DFT results

HSE06 predicts that carbon at the oxygen position in bixbyite indium oxide (charge +3, spin 1/2, about C1 symmetry, nucleus: In with 5 O at 2.11 to 2.18 Å, 3.32 Å from the atom with the most spin) (remark: this charge is never the stable one; the isotropic part lacks core polarization) has an isotropic part of the ¹¹⁵In hyperfine interaction of 925 MHz and a ¹¹⁵In dipolar hyperfine coupling T (A∥ = A_iso + 2T) of 35.8 MHz.